Simulation summary

interstitial C in the Σ11 (113)[11̄0] symmetric tilt GB of CaF2-structured NiSi₂, A = 0.72 nm² per solute
functional: DFT-PBEsol
remark: not checked against measurements
ground-state-site segregation energy from an interstitial site in bulk NiSi₂ (negative if energetically favourable): -2.04 eV